compound	system	theory	remark	result
Ru(0001) with a quarter monolayer of atomic oxygen adsorbed at hcp hollows in a (2×2) arrangement	C atom (bonded to 3 H and Al) of intact adsorbed AlMe3, surface concentration Γ = 0.99 nm⁻²	RPBE ΔSCF on r2SCAN+rVV10 geometries	its lab check passed, but had no case like this; partly dissociated, with a bond stretched by over 18%; at best metastable, as a reacted form is lower	core-level C 1s binding energy (from the Fermi level, calibrated to one measured line) 283.46 eV
(101)-oriented α-cristobalite SiO2 with a single-silanol surface concentration of 4.9 × 10¹⁴ cm⁻²	C atom (in C4H11NSi; bonded to 2 H, N and C; one of 2 alike) of the adsorbed product of the step O-SiH2(NEt2)* + H → O-SiH(NEt2)* + H2 (earlier: SiH2(NEt2)2 binds at O-H and loses NEt2 as HNEt2), surface concentration Γ = 0.61 nm⁻²	HSE06 ΔSCF on r2SCAN+rVV10 geometries	its lab check passed, but had no case like this; the product may have lower forms	core-level C 1s binding energy (from the vacuum level of the adsorbate-free surface, calibrated to one measured line) 291.22 eV
clean β-Si3N4(0001) slab	C atom (bonded to 3 H and N; 2.0 Å above the adsorbate-free surface's top heavy atom) of intact adsorbed SiMe3(NMe2), surface concentration Γ = 0.67 nm⁻²	HSE06 ΔSCF on r2SCAN+rVV10 geometries	its lab check passed, but had no case like this; the surface is metastable, as it has a lower form; at best metastable, as a reacted form is lower	core-level C 1s binding energy (from the vacuum level of the adsorbate-free surface, calibrated to one measured line) 291.43 eV
amorphous Al2O3 with 7.2 OH per nm²	C atom (bonded to H and 2 C; one of 5 alike) of intact adsorbed benzaldehyde, coverage 0.90 per nm²	r2SCAN ΔSCF on r2SCAN+rVV10 geometries	its lab check passed, but had no case like this; one small patch, and a learned potential made the glass; the surface is metastable, as it has a lower form; less sure, as electrons probably drifted into a level that the hole pulls down	core-level C 1s binding energy (from the vacuum level of the adsorbate-free surface, calibrated to one measured line) 290.69 eV
hydroxylated monoclinic HfO2(-111) surface (2.3 terminal OH/nm², 2.3 bridging OH/nm²)	C atom (bonded to 2 O and C) of intact adsorbed acetic acid, surface concentration Γ = 0.76 nm⁻²	PBEsol ΔSCF on r2SCAN+rVV10 geometries	its lab check passed, but had no case like this; at best metastable, as a reacted form is lower; less sure, as electrons probably drifted into a level that the hole pulls down	core-level C 1s binding energy (from the vacuum level of the adsorbate-free surface, calibrated to one measured line) 294.14 eV
bare Rh(111) slab	C atom (bonded to H and 2 C, and to Rh of the surface; one of 3 alike) of intact adsorbed pyridine, surface concentration Γ = 1.01 nm⁻²	PBEsol ΔSCF on r2SCAN+rVV10 geometries	its lab check passed, but had no case like this	core-level C 1s binding energy (from the Fermi level, calibrated to one measured line) 284.26 eV
bare Si(100), with buckled dimers (p(2×2))	C atom (bonded to 3 H and C; one of 4 alike) of intact adsorbed Si(OEt)4, coverage 0.85 per nm²	r2SCAN ΔSCF on r2SCAN+rVV10 geometries	its lab check passed, but had no case like this; at best metastable, as a reacted form is lower	core-level C 1s binding energy (from the vacuum level of the adsorbate-free surface, calibrated to one measured line) 290.19 eV
gaseous (tert-butylimido)tris(ethylmethylamido)tantalum (Ta(NtBu)(NEtMe)3)	C atom (bonded to N and 3 C), gas phase, single molecule	PBEsol ΔSCF on r2SCAN+rVV10 geometries	its lab check passed, but lacked some of these elements	core-level C 1s binding energy (from the vacuum level, calibrated to one measured line) 290.90 eV; core-level C 1s binding-energy shift (relative to C bonded to 4 H in gaseous CH4) 0.06 eV